{"formula": "AlB2-type MoB2", "xc": "r2SCAN", "Vzz at the Mo nucleus [×10²¹ V/m²]": 2.88, "asymmetry parameter of the electric field gradient at Mo": 0.00, "Mo quadrupolar coupling constant CQ (absolute value) [MHz]": 1.53, "highest Mo NQR frequency [MHz]": 0.459, "Vzz at the B nucleus [×10²¹ V/m²]": 0.38, "asymmetry parameter of the electric field gradient at B": 0.00}
{"formula": "triclinic C16H18ClNO", "sg": "P-1", "xc": "r2SCAN+rVV10", "Vzz at the O nucleus [×10²¹ V/m²]": -11.9, "asymmetry parameter of the electric field gradient at O": 0.49, "O quadrupolar coupling constant CQ (absolute value) [MHz]": 7.38, "highest O NQR frequency [MHz]": 2.12, "Vzz at the N nucleus [×10²¹ V/m²]": -6.90, "asymmetry parameter of the electric field gradient at N": 0.27}
{"formula": "tetragonal Bi1 Pd5 Te1", "sg": "P4/mmm", "xc": "r2SCAN", "Vzz at the Bi nucleus [×10²¹ V/m²]": -4.86, "asymmetry parameter of the electric field gradient at Bi": 0.00, "Bi quadrupolar coupling constant CQ (absolute value) [MHz]": 49.6, "highest Bi NQR frequency [MHz]": 8.26, "Vzz at the Te nucleus [×10²¹ V/m²]": 13.3, "asymmetry parameter of the electric field gradient at Te": 0.00}
{"formula": "orthorhombic F2 Mo1 O2", "sg": "Cmcm", "xc": "r2SCAN+rVV10", "Vzz at the Mo nucleus [×10²¹ V/m²]": 7.09, "asymmetry parameter of the electric field gradient at Mo": 0.67, "Mo quadrupolar coupling constant CQ (absolute value) [MHz]": 3.77, "highest Mo NQR frequency [MHz]": 1.06, "Vzz at the O nucleus [×10²¹ V/m²]": -2.29, "asymmetry parameter of the electric field gradient at O": 0.18}
{"formula": "monoclinic Ag1 Ca2 Zn2", "sg": "C2/c", "xc": "r2SCAN", "Vzz at the Ca nucleus [×10²¹ V/m²]": 1.12, "asymmetry parameter of the electric field gradient at Ca": 0.31, "Ca quadrupolar coupling constant CQ (absolute value) [MHz]": 1.10, "highest Ca NQR frequency [MHz]": 0.234, "Vzz at the Ag nucleus [×10²¹ V/m²]": -2.76, "asymmetry parameter of the electric field gradient at Ag": 0.72}
{"formula": "monoclinic In2 O5 Sr2", "sg": "C2/m", "xc": "r2SCAN", "Vzz at the Sr nucleus [×10²¹ V/m²]": -3.13, "asymmetry parameter of the electric field gradient at Sr": 0.40, "Sr quadrupolar coupling constant CQ (absolute value) [MHz]": 23.1, "highest Sr NQR frequency [MHz]": 3.80, "Vzz at the In nucleus [×10²¹ V/m²]": 7.30, "asymmetry parameter of the electric field gradient at In": 0.03}
{"formula": "tetragonal Ba1 In1 Pd2 Si1", "sg": "P4/nmm", "xc": "r2SCAN", "Vzz at the Ba nucleus [×10²¹ V/m²]": 3.35, "asymmetry parameter of the electric field gradient at Ba": 0.00, "Ba quadrupolar coupling constant CQ (absolute value) [MHz]": 19.1, "highest Ba NQR frequency [MHz]": 9.55, "Vzz at the In nucleus [×10²¹ V/m²]": -4.12, "asymmetry parameter of the electric field gradient at In": 0.00}
{"formula": "YPd3Zn2", "sg": "P6/mmm", "xc": "r2SCAN", "Vzz at the Y nucleus [×10²¹ V/m²]": 2.14, "asymmetry parameter of the electric field gradient at Y": 0.00, "Vzz at the Pd nucleus [×10²¹ V/m²]": -9.21, "asymmetry parameter of the electric field gradient at Pd": 0.25, "Pd quadrupolar coupling constant CQ (absolute value) [MHz]": 147, "highest Pd NQR frequency [MHz]": 43.5}
{"formula": "monoclinic Ca1 Pt2 Sb1 Sn1", "sg": "P2_1/m", "xc": "r2SCAN", "Vzz at the Ca nucleus [×10²¹ V/m²]": 1.42, "asymmetry parameter of the electric field gradient at Ca": 0.93, "Ca quadrupolar coupling constant CQ (absolute value) [MHz]": 1.40, "highest Ca NQR frequency [MHz]": 0.273, "Vzz at the Sn nucleus [×10²¹ V/m²]": -9.23, "asymmetry parameter of the electric field gradient at Sn": 0.18}
{"formula": "SrMoSbO6", "sg": "P-31c", "xc": "r2SCAN+U", "Vzz at the Sr nucleus [×10²¹ V/m²]": -0.58, "asymmetry parameter of the electric field gradient at Sr": 0.03, "Sr quadrupolar coupling constant CQ (absolute value) [MHz]": 4.24, "highest Sr NQR frequency [MHz]": 0.707, "Vzz at the Mo nucleus [×10²¹ V/m²]": -15.5, "asymmetry parameter of the electric field gradient at Mo": 0.06}
{"formula": "orthorhombic C14H22N2Sn", "sg": "Cmcm", "xc": "r2SCAN+rVV10", "Vzz at the N nucleus [×10²¹ V/m²]": 5.92, "asymmetry parameter of the electric field gradient at N": 0.84, "N quadrupolar coupling constant CQ (absolute value) [MHz]": 2.92, "highest N NQR frequency [MHz]": 2.81, "Vzz at the Sn nucleus [×10²¹ V/m²]": -38.0, "asymmetry parameter of the electric field gradient at Sn": 0.48}
{"formula": "HfCuGa", "sg": "P63/mmc", "xc": "r2SCAN", "Vzz at the Hf nucleus [×10²¹ V/m²]": -25.0, "asymmetry parameter of the electric field gradient at Hf": 0.00, "Hf quadrupolar coupling constant CQ (absolute value) [MHz]": 2036, "highest Hf NQR frequency [MHz]": 436, "Vzz at the Cu nucleus [×10²¹ V/m²]": 2.26, "asymmetry parameter of the electric field gradient at Cu": 0.00}
{"formula": "trigonal Al2 Cr4 Se9", "sg": "P-3c1", "xc": "r2SCAN", "Vzz at the Al nucleus [×10²¹ V/m²]": 0.196, "asymmetry parameter of the electric field gradient at Al": 0.00, "Al quadrupolar coupling constant CQ (absolute value) [MHz]": 0.696, "highest Al NQR frequency [MHz]": 0.209}
{"formula": "Na2MnBr2Cl2", "sg": "Cmmm", "xc": "r2SCAN+U+rVV10", "Vzz at the Na nucleus [×10²¹ V/m²]": 0.28, "asymmetry parameter of the electric field gradient at Na": 0.60, "Na quadrupolar coupling constant CQ (absolute value) [MHz]": 0.706, "highest Na NQR frequency [MHz]": 0.373, "Vzz at the Mn nucleus [×10²¹ V/m²]": -0.55, "asymmetry parameter of the electric field gradient at Mn": 0.64}
{"formula": "FeNiRh2", "sg": "P4/mmm", "xc": "r2SCAN", "Vzz at the Fe nucleus [×10²¹ V/m²]": -1.72, "asymmetry parameter of the electric field gradient at Fe": 0.00, "Vzz at the Ni nucleus [×10²¹ V/m²]": -0.61, "asymmetry parameter of the electric field gradient at Ni": 0.00, "Ni quadrupolar coupling constant CQ (absolute value) [MHz]": 2.40, "highest Ni NQR frequency [MHz]": 1.20}
{"formula": "triclinic Ba2 Fe3 O8", "sg": "P-1", "xc": "r2SCAN+U", "Vzz at the Ba nucleus [×10²¹ V/m²]": 7.50, "asymmetry parameter of the electric field gradient at Ba": 0.38, "Ba quadrupolar coupling constant CQ (absolute value) [MHz]": 42.8, "highest Ba NQR frequency [MHz]": 21.9}
{"formula": "orthorhombic Al1 O4 V1", "sg": "C222_1", "xc": "r2SCAN", "Vzz at the Al nucleus [×10²¹ V/m²]": 0.013, "asymmetry parameter of the electric field gradient at Al": 0.40, "Al quadrupolar coupling constant CQ (absolute value) [MHz]": 0.047, "highest Al NQR frequency [MHz]": 0.014, "Vzz at the V nucleus [×10²¹ V/m²]": 0.109, "asymmetry parameter of the electric field gradient at V": 0.62}
{"formula": "rhombohedral Cu1 Ga3 Sc4", "sg": "R-3m", "xc": "r2SCAN", "Vzz at the Cu nucleus [×10²¹ V/m²]": 0.23, "asymmetry parameter of the electric field gradient at Cu": 0.00, "Cu quadrupolar coupling constant CQ (absolute value) [MHz]": 1.24, "highest Cu NQR frequency [MHz]": 0.619}
{"formula": "tetragonal Fe1 Mn1 Zn2", "sg": "I4/mmm", "xc": "r2SCAN", "Vzz at the Mn nucleus [×10²¹ V/m²]": 3.78, "asymmetry parameter of the electric field gradient at Mn": 0.00, "Mn quadrupolar coupling constant CQ (absolute value) [MHz]": 30.2, "highest Mn NQR frequency [MHz]": 9.05, "Vzz at the Fe nucleus [×10²¹ V/m²]": 6.68, "asymmetry parameter of the electric field gradient at Fe": 0.00}
{"formula": "orthorhombic Fe1 Ga3 Mg2", "sg": "Cmcm", "xc": "r2SCAN", "Vzz at the Mg nucleus [×10²¹ V/m²]": -0.42, "asymmetry parameter of the electric field gradient at Mg": 0.80, "Mg quadrupolar coupling constant CQ (absolute value) [MHz]": 2.01, "highest Mg NQR frequency [MHz]": 0.551, "Vzz at the Fe nucleus [×10²¹ V/m²]": -1.26, "asymmetry parameter of the electric field gradient at Fe": 0.21}
{"formula": "Sc2RuSn", "sg": "P4/mmm", "xc": "r2SCAN", "Vzz at the Sc nucleus [×10²¹ V/m²]": 0.64, "asymmetry parameter of the electric field gradient at Sc": 0.00, "Sc quadrupolar coupling constant CQ (absolute value) [MHz]": 3.42, "highest Sc NQR frequency [MHz]": 0.733, "Vzz at the Ru nucleus [×10²¹ V/m²]": 11.3, "asymmetry parameter of the electric field gradient at Ru": 0.00}
{"formula": "orthorhombic Nb2 Ta3 Ti1", "sg": "Cmmm", "xc": "r2SCAN", "Vzz at the Ti nucleus [×10²¹ V/m²]": -0.93, "asymmetry parameter of the electric field gradient at Ti": 0.12, "Ti quadrupolar coupling constant CQ (absolute value) [MHz]": 5.58, "highest Ti NQR frequency [MHz]": 1.19, "Vzz at the Nb nucleus [×10²¹ V/m²]": -1.93, "asymmetry parameter of the electric field gradient at Nb": 0.38}
{"formula": "monoclinic Br1 Cl4 In1", "sg": "C2/c", "xc": "r2SCAN+rVV10", "Vzz at the In nucleus [×10²¹ V/m²]": -1.97, "asymmetry parameter of the electric field gradient at In": 0.30, "In quadrupolar coupling constant CQ (absolute value) [MHz]": 36.8, "highest In NQR frequency [MHz]": 6.08, "Vzz at the Br nucleus [×10²¹ V/m²]": 131, "asymmetry parameter of the electric field gradient at Br": 0.01}
{"formula": "tetragonal Mn2 S4 Zr1", "sg": "P4_122", "xc": "r2SCAN", "Vzz at the Zr nucleus [×10²¹ V/m²]": 0.64, "asymmetry parameter of the electric field gradient at Zr": 0.95, "Zr quadrupolar coupling constant CQ (absolute value) [MHz]": 2.73, "highest Zr NQR frequency [MHz]": 0.728}